First-principles data

wurtzite AlN (space group P63mc, no. 186), lithium-for-aluminum substitution complexed with an oxygen-for-nitrogen substitution, charge +1, spin 1, about Cs symmetry, nucleus: N with 3 Al at 1.86 Å and 1 Li at 1.98 Å, 3.28 Å from the atom with the most spin
functional: DD-PBE0 on HSE06 geometries
isotropic ¹⁴N hyperfine coupling a: 5.05 MHz
axial ¹⁴N hyperfine coupling b (A∥ = a + 2b): 2.95 MHz
quadrupole coupling eQVzz/h of ¹⁴N: 0.66 MHz
net spin on the atom (in its Voronoi cell): 0.137 electrons